Task: estimate the rSCAN result for willemite-II trisilicon tetranitride (pressurized to 15 GPa).
Answer: electron effective mass m* 0.59 m_e
As measured, Si3N4 (amorphous) has an electron mass of 0.5 m_e (film, approximate value).

Q: What does HSE06@PBE give for Ga4TeSe3 (P3m1, #156) (ε = -2.25% along [1-100], all other strain components zero)?
A: The calculated Eg^dir is 1.132 eV.

Q: What does PET-OMat-S (machine-learned potential) give for α-LiAlO2 (R-3m) (+1% biaxial strain in the (0001) plane, other dimensions held)?
A: The wavenumber of the lowest-lying optical phonon at the Brillouin zone centre (negative if imaginary) is 215.9 cm-1.

Q: What does DFT (PBE) give for MnZrO3 (R3c) (-3% biaxial strain in the (0001) plane, other dimensions held)?
A: The magnetization M is 0.0 μB per atom.

Task: estimate the PET-OMat-S (machine-learned potential) result for Ag2NiSn (Fm-3m, #225).
Answer: wavenumber of the lowest-lying optical phonon at the Brillouin zone centre (negative if imaginary) 94.71 cm-1

Q: What does DFT (PBEsol) give for NiGe (Pm-3m)?
A: The K0 is 156 GPa.

Task: estimate the AM05 result for W4Cr (R-3m, #166).
Answer: N(E) within ~0.2 eV of EF 0.547 states/eV per atom

Q: What does DFT (PBE) give for SiGe (P-6m2, #187) (pressurized to 2 GPa) (remark: doubtful: the gap is so narrow that the bands may be crossed or inverted)?
A: The calculated VBM–CBM gap is 0.1 eV.
Measurements on Si0.5Ge0.5 (alloy, amorphous) find an optical gap of 1.45 eV (film, hydrogenated a-Si,Ge:H, about 50 at.% Ge, glow discharge, Tauc plot).